First-principles data

[TASK] a Ga vacancy near the interface of Al2SiO5 on GaN(0001), 6.1 Å into the GaN from interface 1, the Ga face, (0001), of GaN against Al2SiO5, at a site bonded to 4 N (remark: one site in one model; a metastable level in HSE06; a broken-symmetry spin state; the same calculation in HSE06 missed its lab check): (+1/0) charge transition level above the VBM of GaN = 0.04 eV
[TASK] H-decorated V_N near the interface between Si3N4 and the polar GaN surfaces, 6.0 Å into the GaN from interface 2, the N face, (000-1), of GaN against Si3N4 (remark: one site in one model; one charge is only metastable; the same calculation in HSE06 missed its lab check): (0/-1) charge transition level above the VBM of GaN = 3.39 eV
[hybrid DFT (HSE06)] H-decorated V_O near the interface between SiO2 and the polar GaN surfaces, 1.4 Å into the amorphous SiO2 from interface 2, the N face, (000-1), of GaN against SiO2 (remark: one site in one model; a metastable level; the passivant doesn't stay bonded at the defect; a nearby site is lower; a lower state of another sort isn't counted; this method missed its lab check): (+2/+1) charge transition level above the VBM of GaN = 0.91 eV
[DFT (r2SCAN)] O-decorated V_N near the interface between HfO2 and GaN(0001), 1.5 Å into the GaN from interface 1, the Ga face, (0001), of GaN against HfO2 (remark: one site in one model; one charge is only metastable; its depth differs with its charge; the same calculation in HSE06 missed its lab check): (+1/-1) charge transition level above the VBM of GaN = 2.50 eV
[hybrid DFT (HSE06)] nitrogen vacancy near the Al2O3/GaN(0001) interface, 0.9 Å into the GaN from interface 2, the N face, (000-1), of GaN against Al2O3 (remark: one site in one model; a metastable level; this method missed its lab check): (+2/+1) charge transition level above the VBM of GaN = 0.33 eV
[hybrid DFT (HSE06)] near-interface interstitial H atom in the pseudomorphic Al0.5Ga0.5N-on-GaN(0001) stack, 2.7 Å into the GaN from interface 1, the Ga face, (0001), of GaN against Al0.5Ga0.5N, bonded to 1 N at charge +1, bonded to 3 Ga at charge -1 (remark: one site in one model; its depth differs with its charge; this method missed its lab check): (+1/-1) charge transition level above the VBM of GaN = 2.85 eV, E_c − E(+1/-1), GaN = 0.36 eV, (+1/-1) charge transition level above the VBM of Al0.5Ga0.5N = 3.26 eV, E_c − E(+1/-1), Al0.5Ga0.5N = 0.89 eV
[hybrid DFT (HSE06)] a Ga vacancy near the interface of pseudomorphic Al0.25Ga0.75N on GaN(0001), 6.2 Å into the GaN from interface 1, the Ga face, (0001), of GaN against Al0.25Ga0.75N, at a site bonded to 4 N (remark: one site in one model; a metastable level; a broken-symmetry spin state; this method missed its lab check): (+1/0) charge transition level above the VBM of GaN = 0.72 eV, E_c − E(+1/0), GaN = 2.49 eV, (+1/0) charge transition level above the VBM of Al0.25Ga0.75N = 0.99 eV, E_c − E(+1/0), Al0.25Ga0.75N = 2.73 eV